First-principles data

[r²SCAN+rVV10] Ti3C2Si MAX phase: DOS within ~0.4 eV of EF = 0.294 states/eV per atom
[optB88-vdW] Ca6Mg5Al [#12], neutral V_Mg (site 3 of 3), 24-atom cell: DOS within ~0.4 eV of EF = 0.745 states/eV per atom
[HSE06] Ca2RuNiGe2 [#115], Co_Ru, 1 in 4: DOS within ~0.4 eV of EF = 0.404 states/eV per atom, spin polarization around the Fermi energy = 5.33 %, total magnetic moment per cell = 2.827 μ_B, highest spin magnetic moment among all atomic sites = 1.863 μ_B
[PBEsol] TaMoCo3Al7 [P1], Si substituting for Al (next to 10 Al, 1 Mo and 1 Ta), 1 in 21: DOS within ~0.4 eV of EF = 0.718 states/eV per atom
[rev-vdW-DF2] Ba3CaGa3 [#194]: DOS within ~0.4 eV of EF = 0.609 states/eV per atom
[LDA] L11 PdAg [R-3m], In substituting for Pd, 1 in 16 (remark: doubtful): DOS within ~0.4 eV of EF = 0.485 states/eV per atom
[HSE06] TaMoC2 [#174], neutral V_Mo (3-fold site), 36-atom cell: DOS within ~0.4 eV of EF = 0.214 states/eV per atom
[HSE06] Y4C2Te [#11], neutral V_Y (14-fold site), 28-atom cell: DOS within ~0.4 eV of EF = 0.341 states/eV per atom
[r2SCAN] C15 ZrMo2, neutral V_Zr, 24-atom cell: DOS within ~0.4 eV of EF = 0.806 states/eV per atom
[SCAN+rVV10] SrPdSb [#194], neutral B_i, 24-atom cell (remark: doubtful): DOS within ~0.4 eV of EF = 0.313 states/eV per atom
[rev-vdW-DF2] Zr4InSiC2 [#187]: DOS within ~0.4 eV of EF = 0.362 states/eV per atom
[r²SCAN+SOC] Hf2TiTaN [#123]: DOS within ~0.4 eV of EF = 0.656 states/eV per atom
[HSEsol] NbWS3Se [P3m1], P substituting for Se (site 1 of 2), 25% P: DOS within ~0.4 eV of EF = 0.402 states/eV per atom
[r²SCAN+SOC] PtAgF6 [#148], Cl_F, 1 in 24: DOS within ~0.4 eV of EF = 0.645 states/eV per atom
[r2SCAN] AuAg14Bi [#38], neutral V_Ag (site 3 of 7), 32-atom cell: DOS within ~0.4 eV of EF = 0.285 states/eV per atom
[optB88-vdW] theta-TaN, Mo_Ta, 1 in 18: DOS within ~0.4 eV of EF = 0.088 states/eV per atom